Calculated properties

| crystal | system | functional | remark | isotropic part of the ²⁹Si hyperfine tensor [MHz] | A$_{dip}$(²⁹Si) (A∥ = A$_{iso}$ + 2A_dip) [MHz] |
|---|---|---|---|---|---|
| silicon (Si) | O$_{i}$–C$_{i}$ center, charge +1, spin 1/2, about Cs symmetry, nucleus: Si with 4 Si at 2.32 to 2.36 Å, 3.42 Å from the atom with the most spin, mean of 2 alike | DD-PBE0 on HSE06 geometries | sensitive to the k-mesh; rough, as it's sensitive to the k-mesh; the isotropic part lacks core polarization | -23.1 | -5.46 |